Calculated properties

When TiZrI$_8$ (P2) is calculated with hybrid DFT (HSE06), the theoretical lowest direct bandgap is 2.031 eV.
When NiGaF5 (Cmcm) is calculated with PBE+U, the formation energy is -2.61 eV/atom.
We ran Stillinger-Weber (force field) on Cd$_3$S$_2$Se (P3m1) (uniaxial strain ∥ [0001]: +2%) and found that its E(ε) − E(0) is 3.342 meV atom⁻¹ and its uniaxial stress σ (positive in tension) is 2.053 GPa.
We ran PET-OMat-S (machine-learned potential) on FeScGe (P$\bar{6}$2m) (+1% equibiaxial strain in (10$\bar{1}$0)) and found that its E(ε) − E(0) is 1.721 meV atom⁻¹ and its average in-plane normal stress (+ tensile, − compressive) is 1.733 GPa.
When InB$_5$N$_6$ (P$\bar{6}$2m) is calculated with PET-OMat-S+D3(BJ) (machine-learned potential), the C44 is 12.00 GPa and the Poisson's ratio from the Hill-averaged bulk and shear moduli is 0.267.
We ran non-SCC DFTB (tight binding) on SiO2 (P6222) (+2% biaxial strain in the (10-10) plane) and found that its E(ε) − E(0) is 6.989 meV atom⁻¹ and its average in-plane normal stress (+ tensile, − compressive) is 4.288 GPa.
When CuAu-ordered GaAlAs2 (P-4m2) is calculated with RPBE+D3 (remark: without LO-TO splitting), the highest Γ-point phonon frequency is 368 cm^-1.
When AuInTe2 (P-6m2) (at 0.5 GPa) is calculated with DFT-LDA, the density of states within about 0.4 eV of the Fermi energy is 0.482 states/eV per atom.
When Ni$_6$PtMn (Fm$\bar{3}$m) (uniaxial strain ∥ [001]: +1.5%) is calculated with DFT (PBEsol) (remark: doubtful), the spin polarization near the Fermi level is -47.28 %.
When isoferroplatinum (FePt$_3$) is calculated with DFT (PBEsol) (remark: not the ground state), the density of states within about 0.2 eV of the Fermi energy is 1.107 states/eV per atom, the mean magnitude of the group velocity on the Fermi surface is 3.042 10⁵ m/s, the spin polarization near the Fermi level is -36.42 % and the max. atomic spin moment m$_s$ is 3.268 Bohr magnetons. In experiments on it, the ordered moment is 3.3 μB (for Fe).
When PbRb$_2$O$_3$ (Cmcm) is calculated with DFT (PBE) (remark: doubtful), the hole effective mass (harmonic mean over directions) is 2.382 mₑ.
When SiAs$_2$CSe$_5$ (P3m1) is calculated with DFT (PBE) (remark: doubtful), the density of states within about 0.2 eV of the Fermi energy is 0.251 states/eV per atom.
When Ni$_3$Pt$_3$GeSi$_2$ (P$\bar{6}$) is calculated with PET-OMat-S (machine-learned potential) (remark: without LO-TO splitting), the highest Γ-point phonon frequency is 368 cm^-1.
We ran DFT (PBE) on ZnHgSe$_2$ (P3m1) and found that its lowest zone-center optical phonon frequency (negative if imaginary) is 30.59 cm^-1.
We ran DFT (PBEsol) on Cu$_6$MoNb (P$\bar{6}$m2) and found that its formation energy is 0.25 eV/atom.
When Ga4AsP3 (P-43m) is calculated with HSE06@PBE, the theoretical bandgap is 1.92 eV. As measured, GaP0.75As0.25 (alloy, F-43m) has a band gap of 2.12 eV (300 K, indirect, single-crystal epitaxial film, optical measurement).